Relaxed structures from a DFT study of SiH2(NEt2)2 adsorbed on Si(111), with one Cl on each top Si atom

They can include metastable forms and reference structures, such as a clean host or a free molecule. Learned potentials proposed many of the starting structures, and made any amorphous part.

A slab (C8Cl12H34N2Si73), relaxed in r2SCAN+rVV10 with the first 36 atoms held:
129
Lattice="13.3149 0 0 -6.6574 11.531 0 0 0 35" pbc="T T F"
H 4.439 0 5
H 11.096 0 5
H 1.11 1.922 5
H 7.767 1.922 5
H -2.219 3.844 5
H 4.439 3.844 5
H 1.11 5.766 5
H 7.767 5.766 5
H -2.219 7.688 5
H 4.439 7.688 5
H -5.548 9.61 5
H 1.11 9.61 5
Si 4.438 0 6.495
Si 11.096 0 6.495
Si 1.11 1.922 6.495
Si 7.767 1.922 6.495
Si -2.219 3.844 6.495
Si 4.438 3.844 6.495
Si 1.11 5.766 6.495
Si 7.767 5.766 6.495
Si -2.219 7.687 6.495
Si 4.438 7.687 6.495
Si -5.548 9.609 6.495
Si 1.11 9.609 6.495
Si 0 0 7.28
Si 6.657 0 7.28
Si 3.329 1.922 7.28
Si 9.986 1.922 7.28
Si 0 3.844 7.28
Si 6.657 3.844 7.28
Si -3.329 5.766 7.28
Si 3.329 5.766 7.28
Si 0 7.687 7.28
Si 6.657 7.687 7.28
Si -3.329 9.609 7.28
Si 3.329 9.609 7.28
Si 6.657 0 9.628
Si 3.328 1.922 9.629
Si 9.987 1.922 9.627
Si 0 3.843 9.629
Si 6.657 3.843 9.629
Si -3.329 5.765 9.628
Si 3.328 5.765 9.629
Si -0.001 7.686 9.629
Si 6.657 7.687 9.629
Si -3.33 9.61 9.627
Si 3.328 9.609 9.629
Si 6.656 11.53 9.63
Si 2.218 0 10.416
Si 8.877 0.001 10.413
Si -1.109 1.921 10.416
Si 5.547 1.921 10.416
Si 2.219 3.844 10.416
Si 8.877 3.843 10.413
Si -1.11 5.765 10.416
Si 5.548 5.765 10.416
Si -4.438 7.688 10.413
Si 2.218 7.687 10.415
Si -1.111 9.609 10.413
Si 5.547 9.608 10.417
Si 2.218 -0.001 12.772
Si 8.876 0.002 12.767
Si 5.546 1.92 12.771
Si 12.205 1.921 12.772
Si 2.218 3.843 12.772
Si 8.877 3.841 12.767
Si -1.111 5.764 12.772
Si 5.547 5.764 12.771
Si -4.437 7.688 12.767
Si 2.217 7.686 12.771
Si -1.113 9.608 12.767
Si 5.545 9.606 12.773
Si 1.109 1.921 13.543
Si 7.765 1.922 13.541
Si 4.437 3.842 13.542
Si 11.095 3.842 13.542
Si 1.108 5.764 13.542
Si 7.77 5.765 13.531
Si -2.219 7.686 13.542
Si 4.435 7.683 13.545
Si 1.107 9.611 13.53
Si 7.766 9.608 13.54
Si -2.22 11.53 13.542
Si 4.437 11.529 13.54
Cl 1.108 1.92 15.605
Cl 7.765 1.927 15.604
Cl 4.443 3.847 15.603
Cl 11.094 3.841 15.605
Cl 1.111 5.771 15.604
Cl 7.796 5.774 15.593
Cl -2.214 7.689 15.605
Cl 4.426 7.669 15.608
Cl 1.1 9.637 15.592
Cl 7.76 9.602 15.603
Cl -2.221 11.528 15.604
Cl 4.433 11.521 15.603
H 6.523 7.513 17.623
H 3.216 9.407 17.625
H 6.151 5.259 17.867
H 1.452 7.958 17.881
H 8.928 0.142 17.959
H -4.359 7.827 17.969
H 4.481 5.575 18.329
H 2.55 6.666 18.362
C 6.892 7.86 18.598
H 6.861 8.954 18.558
C 3.331 9.906 18.597
H 4.294 10.426 18.554
C 5.44 5.201 18.693
H 8.435 6.325 18.724
C 1.75 7.32 18.715
H 1.23 10.475 18.717
C 8.338 7.412 18.769
C 2.219 10.935 18.762
H 5.324 4.147 18.953
H 0.889 6.702 18.98
N 6.011 7.436 19.678
H 8.736 7.749 19.729
N 3.404 8.938 19.683
H 2.311 11.452 19.719
C 5.914 6 19.903
C 2.207 8.142 19.916
H 6.883 5.605 20.235
H 1.382 8.789 20.242
Si 4.915 8.544 20.404
H 5.658 9.829 20.456
H 5.224 5.842 20.736
H 2.413 7.473 20.757
H 4.573 7.949 21.72

A slab (C8Cl12H34N2Si73), relaxed in r2SCAN+rVV10 with the first 36 atoms held:
129
Lattice="13.3149 0 0 -6.6574 11.531 0 0 0 35" pbc="T T F"
H 4.439 0 5
H 11.096 0 5
H 1.11 1.922 5
H 7.767 1.922 5
H -2.219 3.844 5
H 4.439 3.844 5
H 1.11 5.766 5
H 7.767 5.766 5
H -2.219 7.688 5
H 4.439 7.688 5
H -5.548 9.61 5
H 1.11 9.61 5
Si 4.438 0 6.495
Si 11.096 0 6.495
Si 1.11 1.922 6.495
Si 7.767 1.922 6.495
Si -2.219 3.844 6.495
Si 4.438 3.844 6.495
Si 1.11 5.766 6.495
Si 7.767 5.766 6.495
Si -2.219 7.687 6.495
Si 4.438 7.687 6.495
Si -5.548 9.609 6.495
Si 1.11 9.609 6.495
Si 0 0 7.28
Si 6.657 0 7.28
Si 3.329 1.922 7.28
Si 9.986 1.922 7.28
Si 0 3.844 7.28
Si 6.657 3.844 7.28
Si -3.329 5.766 7.28
Si 3.329 5.766 7.28
Si 0 7.687 7.28
Si 6.657 7.687 7.28
Si -3.329 9.609 7.28
Si 3.329 9.609 7.28
Si 6.657 0 9.629
Si 13.312 -0.001 9.627
Si 3.328 1.922 9.628
Si 9.985 1.922 9.629
Si 0 3.842 9.628
Si 6.656 3.843 9.63
Si 3.329 5.766 9.629
Si 9.985 5.764 9.629
Si 0 7.686 9.628
Si 6.656 7.686 9.629
Si -3.33 9.608 9.628
Si 3.327 9.609 9.628
Si 2.217 0 10.41
Si 8.876 0 10.417
Si 5.547 1.921 10.417
Si 12.203 1.921 10.415
Si 2.22 3.845 10.414
Si 8.875 3.843 10.418
Si -1.11 5.763 10.412
Si 5.547 5.764 10.419
Si 2.218 7.687 10.417
Si 8.876 7.687 10.415
Si -1.11 9.608 10.412
Si 5.546 9.608 10.413
Si 2.213 0.001 12.763
Si 8.877 -0.001 12.774
Si 5.545 1.917 12.773
Si 12.203 1.92 12.77
Si 2.22 3.844 12.768
Si 8.874 3.842 12.774
Si -1.109 5.76 12.767
Si 5.546 5.763 12.777
Si -4.44 7.688 12.77
Si 2.217 7.687 12.773
Si -1.11 9.608 12.767
Si 5.545 9.607 12.767
Si 1.108 1.925 13.535
Si 7.764 1.919 13.543
Si 4.437 3.839 13.546
Si 11.094 3.841 13.541
Si 1.109 5.764 13.541
Si 7.767 5.767 13.543
Si -2.217 7.683 13.53
Si 4.436 7.686 13.543
Si 1.107 9.61 13.543
Si 7.763 9.611 13.536
Si -2.227 11.525 13.534
Si 4.439 11.529 13.544
Cl 1.113 1.925 15.594
Cl 7.759 1.913 15.607
Cl 4.436 3.828 15.611
Cl 11.095 3.842 15.604
Cl 1.111 5.763 15.603
Cl 7.772 5.772 15.609
Cl -2.206 7.676 15.593
Cl 4.443 7.688 15.605
Cl 1.1 9.613 15.606
Cl 7.753 9.623 15.595
Cl -2.245 11.513 15.597
Cl 4.445 11.526 15.606
H 6.736 7.702 17.844
H -4.33 7.949 17.793
H -3.33 9.385 17.808
H 1.513 0.209 17.884
H 3.416 1.451 17.996
H 5.791 1.966 18.099
H 5.625 0.212 18.27
H 5.829 9.147 18.292
C -3.852 8.678 18.461
C 5.412 1.172 18.745
H -2.119 7.407 18.742
C 6.297 8.242 18.686
C 3.914 1.351 18.964
H 5.516 7.61 19.117
N -4.869 9.405 19.213
Si -4.889 11.118 19.212
C -2.832 7.973 19.348
H 3.744 2.301 19.492
N 3.291 0.235 19.663
H 5.969 1.216 19.683
C 7.35 8.598 19.732
H -2.278 8.701 19.942
H -3.316 7.273 20.031
H -6.016 11.443 20.137
H 7.757 7.679 20.172
H 6.875 9.146 20.55
H -1.778 11.128 20.888
C -2.825 11.445 20.98
H -3.369 10.572 21.354
H 4.329 1.911 21.691
C 3.73 1.05 21.991
H 2.695 1.379 22.098
H 4.09 0.722 22.968

A slab (C8Cl12H34N2Si73), relaxed in r2SCAN+rVV10 with the first 36 atoms held:
129
Lattice="13.3149 0 0 -6.6574 11.531 0 0 0 35" pbc="T T F"
H 4.439 0 5
H 11.096 0 5
H 1.11 1.922 5
H 7.767 1.922 5
H -2.219 3.844 5
H 4.439 3.844 5
H 1.11 5.766 5
H 7.767 5.766 5
H -2.219 7.688 5
H 4.439 7.688 5
H -5.548 9.61 5
H 1.11 9.61 5
Si 4.438 0 6.495
Si 11.096 0 6.495
Si 1.11 1.922 6.495
Si 7.767 1.922 6.495
Si -2.219 3.844 6.495
Si 4.438 3.844 6.495
Si 1.11 5.766 6.495
Si 7.767 5.766 6.495
Si -2.219 7.687 6.495
Si 4.438 7.687 6.495
Si -5.548 9.609 6.495
Si 1.11 9.609 6.495
Si 0 0 7.28
Si 6.657 0 7.28
Si 3.329 1.922 7.28
Si 9.986 1.922 7.28
Si 0 3.844 7.28
Si 6.657 3.844 7.28
Si -3.329 5.766 7.28
Si 3.329 5.766 7.28
Si 0 7.687 7.28
Si 6.657 7.687 7.28
Si -3.329 9.609 7.28
Si 3.329 9.609 7.28
Si 6.658 0 9.629
Si 13.313 0 9.628
Si 3.328 1.921 9.628
Si 9.986 1.921 9.629
Si 0 3.843 9.629
Si 6.657 3.844 9.628
Si 3.329 5.766 9.629
Si 9.986 5.763 9.628
Si -0.001 7.686 9.629
Si 6.657 7.687 9.629
Si -3.329 9.608 9.628
Si 3.327 9.608 9.629
Si 2.217 -0.001 10.412
Si 8.877 -0.001 10.417
Si -1.11 1.922 10.416
Si 5.548 1.922 10.413
Si 2.219 3.844 10.414
Si 8.876 3.842 10.417
Si -1.11 5.765 10.417
Si 5.548 5.766 10.416
Si -4.437 7.685 10.412
Si 2.218 7.686 10.418
Si -1.109 9.608 10.414
Si 5.546 9.609 10.413
Si 2.214 -0.001 12.765
Si -1.108 1.923 12.772
Si 5.547 1.922 12.768
Si 2.22 3.843 12.768
Si 8.875 3.841 12.773
Si -1.111 5.765 12.774
Si 5.547 5.765 12.771
Si -4.436 7.682 12.765
Si 2.216 7.685 12.775
Si -1.11 9.608 12.769
Si 5.545 9.607 12.768
Si 2.219 11.53 12.774
Si 4.434 0 13.529
Si 11.098 0 13.541
Si 1.112 1.923 13.541
Si 7.764 1.919 13.544
Si 4.438 3.844 13.541
Si 11.094 3.843 13.543
Si 1.108 5.762 13.545
Si 7.766 5.764 13.541
Si -2.219 7.688 13.543
Si 4.437 7.686 13.542
Si 1.108 9.609 13.543
Si 7.766 9.602 13.526
Cl 4.419 0.005 15.591
Cl 11.104 0 15.607
Cl 1.126 1.932 15.601
Cl 7.756 1.914 15.607
Cl -2.216 3.841 15.605
Cl 4.436 3.836 15.601
Cl 1.107 5.757 15.608
Cl 7.769 5.763 15.604
Cl -2.218 7.7 15.606
Cl 4.436 7.688 15.605
Cl 1.102 9.612 15.607
Cl 7.76 9.578 15.589
H 0.094 0.093 17.793
H -4.851 11.29 17.754
H -1.08 1.988 17.873
H 3.477 2.055 17.906
H -2.684 9.994 18.112
H -0.106 3.428 18.167
H -0.936 9.72 18.165
H 5.26 0.617 18.277
C -5.684 11.496 18.436
C -0.711 2.659 18.651
C -1.793 10.084 18.738
H 7.18 9.404 18.779
N 1.26 1.208 19.141
H -1.577 3.14 19.113
C 5.079 0.003 19.163
Si 2.883 1.75 19.236
C -5.884 10.298 19.356
H -1.919 9.424 19.599
C 0.112 1.908 19.694
H 5.991 0.074 19.77
N 3.95 0.574 19.882
H -4.973 10.098 19.923
H 2.786 2.981 20.071
H 6.619 10.474 20.064
H -0.533 1.195 20.224
H 0.472 2.615 20.446
C 3.766 0.122 21.255
H -2.824 10.559 21.304
H 2.742 0.368 21.558
H 5.781 0.5 21.982
C 4.75 0.746 22.24
H 4.651 1.832 22.239
H 4.565 0.382 23.253

A slab (C8Cl12H34N2Si73), relaxed in r2SCAN+rVV10 with the first 36 atoms held:
129
Lattice="13.3149 0 0 -6.6574 11.531 0 0 0 35" pbc="T T F"
H 4.439 0 5
H 11.096 0 5
H 1.11 1.922 5
H 7.767 1.922 5
H -2.219 3.844 5
H 4.439 3.844 5
H 1.11 5.766 5
H 7.767 5.766 5
H -2.219 7.688 5
H 4.439 7.688 5
H -5.548 9.61 5
H 1.11 9.61 5
Si 4.438 0 6.495
Si 11.096 0 6.495
Si 1.11 1.922 6.495
Si 7.767 1.922 6.495
Si -2.219 3.844 6.495
Si 4.438 3.844 6.495
Si 1.11 5.766 6.495
Si 7.767 5.766 6.495
Si -2.219 7.687 6.495
Si 4.438 7.687 6.495
Si -5.548 9.609 6.495
Si 1.11 9.609 6.495
Si 0 0 7.28
Si 6.657 0 7.28
Si 3.329 1.922 7.28
Si 9.986 1.922 7.28
Si 0 3.844 7.28
Si 6.657 3.844 7.28
Si -3.329 5.766 7.28
Si 3.329 5.766 7.28
Si 0 7.687 7.28
Si 6.657 7.687 7.28
Si -3.329 9.609 7.28
Si 3.329 9.609 7.28
Si 0 -0.001 9.629
Si 6.657 0 9.628
Si 3.329 1.922 9.628
Si 9.985 1.921 9.629
Si 0 3.842 9.628
Si 6.658 3.844 9.628
Si -3.33 5.766 9.628
Si 3.328 5.765 9.629
Si 0 7.688 9.629
Si 6.656 7.687 9.628
Si -3.329 9.609 9.628
Si 3.33 9.609 9.629
Si 2.219 0 10.413
Si 8.876 -0.001 10.416
Si -1.11 1.921 10.415
Si 5.548 1.922 10.412
Si 2.219 3.843 10.416
Si 8.877 3.844 10.415
Si -1.109 5.764 10.409
Si 5.548 5.766 10.415
Si 2.22 7.688 10.413
Si 8.875 7.688 10.413
Si -1.11 9.61 10.416
Si 5.549 9.609 10.418
Si 2.22 -0.001 12.768
Si 8.876 -0.001 12.771
Si 5.549 1.922 12.766
Si 12.204 1.92 12.77
Si 2.218 3.842 12.772
Si 8.877 3.844 12.77
Si -1.11 5.762 12.762
Si 5.547 5.765 12.771
Si 2.22 7.688 12.768
Si 8.873 7.687 12.768
Si -1.113 9.611 12.772
Si 5.55 9.609 12.775
Si 4.437 0.005 13.543
Si 11.095 -0.001 13.543
Si 1.108 1.918 13.538
Si 7.768 1.923 13.539
Si -2.218 3.843 13.54
Si 4.439 3.842 13.538
Si 1.108 5.767 13.535
Si 7.767 5.765 13.541
Si -2.22 7.683 13.528
Si 4.438 7.687 13.542
Si -5.545 9.61 13.546
Si 1.107 9.608 13.538
Cl 4.436 0.029 15.604
Cl 11.093 -0.001 15.605
Cl 1.106 1.91 15.6
Cl 7.767 1.923 15.6
Cl -2.213 3.844 15.602
Cl 4.443 3.835 15.602
Cl 1.097 5.778 15.598
Cl 7.767 5.767 15.604
Cl -2.222 7.667 15.59
Cl 4.436 7.683 15.605
Cl -5.53 9.618 15.608
Cl 1.105 9.599 15.603
H 2.171 3.998 17.585
H -1.315 9.607 17.706
H 0.118 11.424 17.713
H -3.063 9.601 17.792
H 3.239 1.801 17.853
H 6.112 1.404 18.333
C -2.158 9.61 18.408
C 6.637 0.49 18.616
H 1.147 2.992 18.622
H 4.214 3.034 18.616
C 2.113 3.497 18.552
H -2.095 7.451 18.636
C 3.256 2.501 18.696
H 7.626 0.758 18.996
H -4.64 11.052 18.952
N -2.135 10.848 19.172
H 2.149 4.267 19.325
C -2.119 8.346 19.263
C -0.822 11.255 19.662
Si 3.106 0.016 19.845
N 3.202 1.721 19.926
H -3.002 8.29 19.904
H -1.237 8.326 19.905
H -0.256 10.377 19.998
H 5.703 0.356 20.546
H 4.49 4.146 20.585
C 3.217 2.476 21.171
H 5.366 2.766 21.254
H 2.317 3.1 21.258
C 4.45 3.356 21.338
H -3.827 11.143 21.255
H 3.168 1.759 21.992
H 4.44 3.838 22.317

The free adsorbate (C8H22N2Si), relaxed in r2SCAN+rVV10:
33
C8H22N2Si
Si 0.359 0.62 1.257
H 0.016 0.023 2.572
H 1.1 1.906 1.312
C 0.909 -2.73 -0.45
C 1.366 -1.922 0.759
N 1.454 -0.486 0.529
C 2.343 -0.061 -0.544
C 3.79 -0.493 -0.345
H -0.05 -2.365 -0.82
H 1.628 -2.673 -1.269
H 0.798 -3.783 -0.183
H 0.669 -2.081 1.586
H 2.335 -2.308 1.103
H 1.988 -0.42 -1.521
H 2.302 1.032 -0.591
H 3.898 -1.578 -0.381
H 4.165 -0.146 0.619
H 4.42 -0.075 -1.133
C -2.834 -0.59 -0.409
C -2.353 0.229 0.784
N -1.151 1.012 0.534
C -1.228 1.979 -0.552
C -2.32 3.024 -0.364
H -2.044 -1.253 -0.768
H -3.139 0.048 -1.24
H -3.695 -1.2 -0.129
H -3.167 0.885 1.119
H -2.143 -0.441 1.621
H -0.259 2.485 -0.611
H -1.368 1.479 -1.522
H -3.316 2.579 -0.39
H -2.202 3.535 0.593
H -2.273 3.767 -1.162
